Calculations on the reaction Al(N(CH3)3)* → Al* + N(CH3)3* on Pt(111) with rev-vdW-DF2 yield a TS Al···N distance (bond cleavage) of 3.31 Å, a rigid-slab imaginary frequency at the first-order saddle point, given as a positive number of 82 cm^-1, a total net Bader charge of the adsorbed species in the TS geometry of 1.55 e and an E_ZPE(TS) − E_ZPE(IS) of -0.09 eV.
With rev-vdW-DF2, we obtain for the reaction AlH(iPr-amd)* → AlH* + iPr-amd* on Al/Cu-terminated η2-CuAl(001) (axes b < c < a) (iPr-amd: N,N'-diisopropylacetamidinate) (remark: the barrier may be far too high, as the path may not begin at the reactant's lowest pose) a TS Al···N distance (bond cleavage) of 2.54 Å, a rigid-slab imaginary frequency at the first-order saddle point, given as a positive number of 81 cm^-1, a total net Bader charge of the adsorbed species in the TS geometry of -0.95 e and an E_ZPE(TS) − E_ZPE(IS) of 0.01 eV.